Simulation summary

Formula & System & Functional & Result \\
\hline
Rh(hfac)(CO)2 adsorbed on Rh(111) precovered with 2.5 I per nm² & 1.57 nm² cell, hfac: hexafluoroacetylacetonate & rev-vdW-DF2 & net Bader charge on the adsorbate -1.11 e; work function change on adsorption 0.55 eV; highest harmonic wavenumber of the adsorbate 3061 cm-1 \\
HCHO on Ru(0001) with 0.6 p-cymene nm⁻² preadsorbed & 1.59 nm² cell, cymene: p-cymene & rev-vdW-DF2 & net Bader charge on the adsorbate -0.65 e; work function change on adsorption -0.03 eV; highest harmonic wavenumber of the adsorbate 2953 cm-1 \\
SiH$_2$N(CH$_3$)$_2$/CoSi$_2$(110) with mixed Co/Si termination & - & rev-vdW-DF2 & net Bader charge on the adsorbate -0.08 e; work function change on adsorption (one adsorbate per 1.21 nm²) -0.70 eV; highest harmonic wavenumber of the adsorbate 3010 cm-1 \\